Simulation summary

1. CsKZnS2O6 [No. 160]: GGA-PBE V/N 16.7 Å³/atom
2. Mg2Zn3Cd3O8 [Pm]: MACE-MPA-0+D3(BJ) (machine-learned potential) V/N 13.6 Å³/atom
3. LaSc3Ge4Si4 [No. 21]: PET-OMAD-S (machine-learned potential) V/N 19.1 Å³/atom
4. SnSSe [No. 12]: CHGNet 0.3.0+D3(BJ) (machine-learned potential) V/N 23.5 Å³/atom